First-principles data

Within r²SCAN, orthorhombic BaPt3GaSi [Cmcm] is found to have an average Ba Bader charge of 1.37 e, an average Pt Bader charge of -1.19 e, an average Ga Bader charge of 0.59 e and an average Si Bader charge of 1.62 e. Within r²SCAN, hexagonal La2AuAl3 [P6_3/mmc] is found to have a bandwidth of hyperbolic dispersion of 0.00 eV and a mean interband ε″ (800–2500 nm) of 46. monoclinic Rb3KPd2As2 [Pm] was studied in r²SCAN+rVV10, where its plasma frequency equals 1.87 eV, its Fermi velocity vF (rms) equals 3.60 ×10⁵ m/s, its electrical resistivity times electron MFP equals 54.3 ×10⁻¹⁶ Ω m², its lowest plasma frequency ωp equals 0.37 eV, its plasma frequency along the direction where it is highest equals 3.12 eV and its resistivity scaling figure of merit ρλ for the best axis equals 20.0 ×10⁻¹⁶ Ω m². NdZnPO [R-3m] was studied in r²SCAN, where its effective mass of conduction electrons within the a–b plane equals 0.66 m_e and its electron effective mass along the c axis equals 1.7 m_e.